Simulation summary

crystal  symmetry  system  theory  remark  result
Co(0001) (clean surface)  -  ordered monolayer of the phosphonic acid C2H7O3P (R-PO(OH)2 → RPO3H* + ½ H2, R = ethyl), surface density 3.81 molecules per nm², 1 in each cell  BEEF-vdW on rev-vdW-DF2 geometries  this kind of calculation missed its lab check; such changes were mostly too negative  change in work function on coating -1.41 eV
the gas-phase dissociation InMeI2 → InI2 + CH3  -  -  ωB97M-V//ωB97X-D3(BJ)  not checked against measurements  bond dissociation energy at 0 K 2.55 eV
gaseous BMe2Et  -  name: ethyldimethylborane  ωB97X-D3(BJ)  -  Hirshfeld charge on the B atom 0.20 e; Hirshfeld charge on each methyl ligand -0.07 e; Hirshfeld charge on the ethyl ligand -0.06 e
gaseous InMe(NEtMe)  -  name: (ethylmethylamido)(methyl)indium  ωB97X-D3(BJ)  -  zero-point energy 3.952 eV
atomic Ti adsorbed on Si-terminated C54-TiSi2(111) precovered with 2.2 Ti(Cp) per nm²  -  simulation cell of 1.82 nm² in the surface plane  optB88-vdW//rev-vdW-DF2  the same calculation in rev-vdW-DF2 missed its lab check on clean surfaces; the program warned about an electronic state  formation energy (against Ti(s)) 0.13 eV
OH occupying one Se site in an unsupported 1T-phase HfSe<sub>2</sub> monolayer  -  -  dielectric-dependent range-separated hybrid r²SCAN  such values missed their lab check  transition level above valence band (+1/-1) 1.39 eV; transition level below conduction band (+1/-1) 0.67 eV; transition level relative to the vacuum level (+1/-1) -5.10 eV
freestanding (101)-oriented tetragonal Hf<sub>0.5</sub>Zr<sub>0.5</sub>O<sub>2</sub> (P42/nmc) thin film with a thickness of 6 cation layers  -  indexed on a 3.6 × 3.6 × 5.2 Å cell, Hf and Zr in alternate planes, bare, doped with 1 Ti for Hf per 45 Å² cell, dopants in the second cation layer  r²SCAN+rVV10  this method missed its lab check  segregation energy from the film's middle (negative if favorable) -0.062 eV per Ti
the reaction CH3CHCHC* → CH2CHCHC* + H* on Al-terminated Al3Ti(110)  -  -  rev-vdW-DF2  not checked against measurements  reaction energy (each species adsorbed separately) 0.30 eV
amorphous SiBCN network in which 8% of the atoms are hydrogen (simulation cell Si<sub>28</sub>B<sub>24</sub>N<sub>54</sub>C<sub>8</sub>H<sub>10</sub>)  -  reaction Si-C + H2 → Si-H + H-C of one molecule with one Si-C bond, lowest obtained in a survey of bonds of the same type  r²SCAN on r²SCAN+rVV10 geometries  the same calculation in r2SCAN+rVV10 missed its lab check on reaction energies; the glass is a bond-switching model; this glass's gap and easiest reactions may be those of defects; the attacked bond doesn't fully break  reaction energy (from the free gas and the empty glass, negative if favourable) -1.93 eV
bare (110) face of tungsten  -  HfCl4 adsorbed on a full inhibitor layer of 1-hexene (bound by BuCHCH2 → C6H11* + ½ H2; 3.4 per nm²), less one molecule per cell,, lateral cell area: 1.48 nm²  transition-state theory on r²SCAN+rVV10  not checked against measurements; it binds more strongly between the inhibitors; rates may be too high at low temperature; with estimated vibrations  Arrhenius activation energy of molecular desorption (250 °C) 0.53 eV; log10 of the prefactor of molecular desorption in s⁻¹ (250 °C) 16.5; log10 of the rate constant of molecular desorption in s⁻¹ (150 °C) 10.1; log10 of the rate constant of molecular desorption in s⁻¹ (250 °C) 11.3; log10 of the rate constant of molecular desorption in s⁻¹ (350 °C) 12.1
adsorbate-free Mo (110) facet  -  F atom (bonded to W, and to 2 Mo of the surface; one of 2 alike) of intact adsorbed WF6, surface concentration Γ = 0.89 nm⁻²  PBEsol ΔSCF on r²SCAN+rVV10 geometries  its lab check passed, but had no case like this; partly dissociated, with a bond stretched by over 18%; at best metastable, as a reacted form is lower  core-level F 1s binding energy (from the Fermi level, calibrated to one measured line) 684.26 eV
h-BN  P63/mmc  F on N's site  DD-RSH-CAM  -  distance from the F atom to its nearest neighbour, B (charge +2) 1.63 Å; displacement of the F atom from the lattice site (charge +2) 0.02 Å; distance from the F atom to its nearest neighbour, B (charge 0) 1.32 Å; displacement of the F atom from the lattice site (charge 0) 1.48 Å; distance from the F atom to its nearest neighbour, B (charge -1) 1.31 Å; displacement of the F atom from the lattice site (charge -1) 1.66 Å